Computed values

Within rev-vdW-DF2, an ordered monolayer of the carboxylic acid C13H26O2 (R-COOH → RCOO* + H*, R = dodecyl, H* on a surface anion) on bare tetragonal SrTiO3(001), SrO-ended (4.95 molecules per nm², 3 per cell) (remark: this kind of calculation missed its lab check; such tilts were far too large; includes a rearrangement of the surface) is found to have a mean tilt of the tails from the surface normal of 31.7 degrees.

Within rev-vdW-DF2, an ordered monolayer of the alcohol C8H18O (R-OH → RO* + ½ H2, R = octyl) on unmodified silver (111) (3.97 molecules per nm², 2 per cell) (remark: this kind of calculation missed its lab check; such tilts were far too large) is found to have a mean tilt of the tails from the surface normal of 45 degrees.

Within rev-vdW-DF2, an ordered monolayer of the thiol C7H8S (R-SH → RS* + H*, R = benzyl, H* on a surface anion) on pristine (001) facet of monoclinic-phase HfO2 (2.53 molecules per nm², 2 per cell) (remark: this kind of calculation missed its lab check; such tilts were far too large; includes a rearrangement of the surface) is found to have a mean tilt of the tails from the surface normal of 65 degrees.

Within rev-vdW-DF2, an ordered monolayer of the phosphonic acid C11H26NO3P (R-PO(OH)2 → RPO3H* + ½ H2, R = 11-aminoundecyl) on unmodified TiN (100) surface (3.2 molecules per nm², 2 per cell) (remark: this kind of calculation missed its lab check; such tilts were far too large) is found to have a mean tilt of the tails from the surface normal of 56 degrees.

An ordered monolayer of the thiol C11H22S (R-SH → RS* + H*, R = undec-10-enyl, H* on a surface anion) on unmodified GaN (10-10) surface (4.06 molecules per nm², 2 per cell) was studied in rev-vdW-DF2 (remark: this kind of calculation missed its lab check; such tilts were far too large), where its mean tilt of the tails from the surface normal equals 45 degrees.

An ordered monolayer of the thiol C11H24OS (R-SH → RS* + ½ H2, R = 11-hydroxyundecyl) on unmodified iridium (111) (4.49 molecules per nm², 2 per cell) was studied in rev-vdW-DF2 (remark: this kind of calculation missed its lab check; such tilts were far too large), where its mean tilt of the tails from the surface normal equals 39 degrees.

An ordered monolayer of the alkyne C8H6 (Si-H* + R-C≡CH → Si-CH=CHR*, R = phenyl) on H-capped Si(110) (every first-layer Si bearing a single H) (4.79 molecules per nm², 2 per cell) was studied in rev-vdW-DF2 (remark: this kind of calculation missed its lab check; such tilts were far too large), where its mean tilt of the tails from the surface normal equals 22 degrees.

An ordered monolayer of the amine C4H11N (R-NH2 → RNH2*, R = butyl) on unmodified gold (111) (3.92 molecules per nm², 2 per cell) was studied in rev-vdW-DF2 (remark: this kind of calculation missed its lab check; such tilts were far too large; without the herringbone reconstruction; not every molecule is bonded to the surface), where its mean tilt of the tails from the surface normal equals 63 degrees.

Within rev-vdW-DF2, an ordered monolayer of the alcohol C8H18O (R-OH → RO* + H*, R = octyl, H* on a surface anion) on bare rutile TiO2(110) (5.23 molecules per nm², 2 per cell) (remark: this kind of calculation missed its lab check; sensitive to the slab's thickness; such tilts were far too large; protons moved, so the layer isn't quite the equation's product) is found to have a mean tilt of the tails from the surface normal of 12 degrees.

An ordered monolayer of the thiol C11H22S (R-SH → RS* + H*, R = undec-10-enyl, H* on a surface anion) on uncovered (110) surface of SnO2 with the rutile structure (4.66 molecules per nm², 2 per cell) was studied in rev-vdW-DF2 (remark: this kind of calculation missed its lab check; sensitive to the slab's thickness; such tilts were far too large), where its mean tilt of the tails from the surface normal equals 29.5 degrees.

Within rev-vdW-DF2, an ordered monolayer of the carboxylic acid C19H38O2 (R-COOH → RCOO* + H*, R = octadecyl, H* on a surface anion) on unmodified RuO2 (110) surface (5.1 molecules per nm², 2 per cell) (remark: this kind of calculation missed its lab check; r2SCAN+rVV10's magnetism here may be an artefact; such tilts were far too large; not every molecule is bonded to the surface; protons moved, so the layer isn't quite the equation's product; without spin, though the layer may be magnetic) is found to have a mean tilt of the tails from the surface normal of 35.5 degrees.

An ordered monolayer of the phosphonic acid C6H6F9O3P (R-PO(OH)2 → RPO3H* + ½ H2, R = 1H,1H,2H,2H-perfluorohexyl) on unmodified cobalt (0001) (3.81 molecules per nm², 2 per cell) was studied in rev-vdW-DF2 (remark: this kind of calculation missed its lab check; such tilts were far too large), where its mean tilt of the tails from the surface normal equals 31.5 degrees.

Within rev-vdW-DF2, an ordered monolayer of the phosphonic acid C7H9O3P (R-PO(OH)2 → RPO3H* + ½ H2, R = benzyl) on unmodified NiAl (110) surface (3.46 molecules per nm², 2 per cell) (remark: this kind of calculation missed its lab check; such tilts were far too large) is found to have a mean tilt of the tails from the surface normal of 53 degrees.

Within rev-vdW-DF2, an ordered monolayer of the sulfonic acid C12H26O3S (R-SO3H → RSO3* + H*, R = dodecyl, H* on a surface anion) on uncovered (110) surface of GeO2 with the rutile structure (4.2 molecules per nm², 3 per cell) (remark: this kind of calculation missed its lab check; sensitive to the slab's thickness; such tilts were far too large; not every molecule is bonded to the surface) is found to have a mean tilt of the tails from the surface normal of 39 degrees.

Within rev-vdW-DF2, an ordered monolayer of the carboxylic acid C13H26O2 (R-COOH → RCOO* + ½ H2, R = dodecyl) on bare CoSi2(111), ending in a Si-Co-Si trilayer (4.1 molecules per nm², 2 per cell) (remark: this kind of calculation missed its lab check; such tilts were far too large) is found to have a mean tilt of the tails from the surface normal of 40 degrees.

Within rev-vdW-DF2, an ordered monolayer of the amine C4H11N (R-NH2 → RNH2*, R = butyl) on bare WC(0001), ending in W (5.47 molecules per nm², 2 per cell) (remark: this kind of calculation missed its lab check; such tilts were far too large) is found to have a mean tilt of the tails from the surface normal of 3 degrees.

An ordered monolayer of the carboxylic acid C12H22O2 (R-COOH → RCOO* + ½ H2, R = undec-10-enyl) on unmodified aluminum (111) (4.15 molecules per nm², 2 per cell) was studied in rev-vdW-DF2 (remark: this kind of calculation missed its lab check; such tilts were far too large), where its mean tilt of the tails from the surface normal equals 44 degrees.

Within rev-vdW-DF2, an ordered monolayer of the amine C4H11N (R-NH2 → RNH2*, R = butyl) on unmodified MgO (100) surface (3.25 molecules per nm², 2 per cell) (remark: this kind of calculation missed its lab check; such tilts were far too large) is found to have a mean tilt of the tails from the surface normal of 75.5 degrees.

Within rev-vdW-DF2, an ordered monolayer of the carboxylic acid C9H18O2 (R-COOH → RCOO* + ½ H2, R = octyl) on unmodified rhodium (111) (4.6 molecules per nm², 2 per cell) (remark: this kind of calculation missed its lab check; such tilts were far too large) is found to have a mean tilt of the tails from the surface normal of 39.5 degrees.

Within rev-vdW-DF2, an ordered monolayer of the amine C6H7N (R-NH2 → RNH2*, R = phenyl) on bare θ-TaN(0001), ending in Ta (4.48 molecules per nm², 2 per cell) (remark: this kind of calculation missed its lab check; such tilts were far too large; a ring has leant over, and binds through its carbons) is found to have a mean tilt of the tails from the surface normal of 53.5 degrees.

An ordered monolayer of the aminosilane C15H33NSi (O-H* + R-SiMe2(NMe2) → O-SiMe2R* + HNMe2, R = undec-10-enyl) on surface-hydroxylated alpha-Al2O3(0001) with bridged OH groups at an areal density of 15.3 nm⁻² (2.56 molecules per nm², 2 per cell) was studied in rev-vdW-DF2 (remark: this kind of calculation missed its lab check; such tilts were far too large), where its mean tilt of the tails from the surface normal equals 53.5 degrees.